When the band of the scissor of CH2 bonded to two C (2 modes per cell) at the reacting site after the step O-H* + SiMe3(NC4H8) → O-SiMe2(NC4H8)* + CH4 on a-SiO2 with 4.1 surface OH sites per nm² (1.5 nm² per periodic cell) is calculated with r²SCAN+rVV10 (remark: such values missed their lab check in r2SCAN+rVV10; one small patch, and a learned potential made the glass; the product may have lower forms), the ω_harm (intensity-weighted mean) is 1480 cm-1 and the ν̃_harm with H replaced by ²H is 1082 cm-1. We ran rev-vdW-DF2 on the band of the antisymmetric stretch of H bonded to Mo and Si (mixed with the symmetric stretch of H bonded to Mo and Si; one mode per cell) at the reacting site after the step SiH3* → SiH2* + H* (earlier: SiH4 dissociates at its bond to H) on bare Mo(110) (1.1 nm² cell) (remark: such values missed their lab check in r2SCAN+rVV10; the product may have lower forms) and found that its harmonic wavenumber is 1027 cm-1. We ran r²SCAN on a Sc–C defect pair (Sc_{Hf}–C_{O}) in polar orthorhombic hafnium(IV) oxide in Pca21 (charge +2, at a 3-fold site of O, C1 symmetry, local vibrational mode: the 2nd highest of 2, an asymmetric O-C-O stretch) (remark: its lab check passed, but had no case like this) and found that its harmonic wavenumber is 891 cm-1 and its ω_harm (¹²C → ¹³C at the defect's C) is 871 cm-1. When the band of the Si-O stretch of O bonded to three La and Si (mixed with the symmetric N-C stretch of CH3 bonded to N; the higher in wavenumber of 2 such; one mode per cell) at the reacting site after the step SiMe3(NMe2) → SiMe3* + NMe2* on bare hexagonal La2O3(0001) (1.2 nm² cell) is calculated with r²SCAN+rVV10 (remark: such values missed their lab check in r2SCAN+rVV10; the product may have lower forms), the harmonic wavenumber is 896 cm-1 and the ν̃_harm with H replaced by ²H is 871 cm-1. We ran rev-vdW-DF2 on the band of the rock of NH2 bonded to Si (the lower in wavenumber of 2 such; one mode per cell) at the reacting site after the step Ru(chd)(CO)3 → Ru(chd)(CO)2* + CO (chd = 1,3-cyclohexadiene) on NH2/NH-terminated β-Si3N4(0001) (6.0 NH2 nm⁻², 6.0 NH nm⁻²) (1.5 nm² per periodic cell) (remark: such values missed their lab check in r2SCAN+rVV10; the product may have lower forms) and found that its harmonic wavenumber is 822 cm-1. When the band of the skeletal bend at N bonded to two C and two Ru (mixed with the rock of CH3 bonded to N; the higher in wavenumber of 2 such; one mode per cell) at the reacting site after the step Ta(NMe2)5 → Ta(NMe2)4* + NMe2* on clean (0001) surface of ruthenium (1.0 nm² per periodic cell) is calculated with PBEsol (remark: such values missed their lab check in r2SCAN+rVV10; another conformer than in r2SCAN+rVV10; the product may have lower forms), the harmonic wavenumber is 513 cm-1. We ran HSE06 at r²SCAN's lattice on a N–Si defect pair (N_{i}–Si_{C}) in 4H-carborundum (4H polytype, charge +1, C1 symmetry, local vibrational mode: the 3rd highest of 5, in a phonon gap) (remark: its lab check passed, but had no case like this) and found that its harmonic wavenumber is 700 cm-1. We ran PBEsol on the band of the umbrella of CH3 bonded to Al (the higher in wavenumber of 2 such; one mode per cell) at the reacting site before the step AlMe2* → AlMe* + Me* (earlier: AlMe3 monomer dissociates at its bond to Me) on adsorbate-free amorphous InGaZnO4 (1.2 nm² per periodic cell) (remark: such values missed their lab check in r2SCAN+rVV10; one small patch, and a learned potential made the glass) and found that its harmonic wavenumber is 1150 cm-1. When a P–As defect pair (P_{N}–As_{N}) in gallium mononitride (charge 0, C1 symmetry, local vibrational mode: the 3rd highest of 3, mainly a stretch of Ga-P, in a phonon gap) is calculated with HSE06 at r²SCAN's lattice (remark: its lab check passed, but had no case like this), the harmonic wavenumber is 474 cm-1. When the band of the skeletal bend at C bonded to O and Ru (mixed with the skeletal bend at Ru bonded to six C and O; the highest in wavenumber of 3 such; one mode per cell) at the reacting site after the step Ru(dmbd)(CO)3 → Ru(dmbd)(CO)2* + CO (dmbd = 2,3-dimethylbutadiene) on hydroxylated α-Al2O3(0001), with 15.3 bridging OH per nm² (1.4 nm² cell) is calculated with r²SCAN+rVV10 (remark: such values missed their lab check in r2SCAN+rVV10; the product may have lower forms), the harmonic wavenumber is 606 cm-1.